Computed values

Within r2SCAN+U, Ca4MnO5 (C2/m) is found to have a G of 76 GPa and a Young's modulus of elasticity of 190 GPa.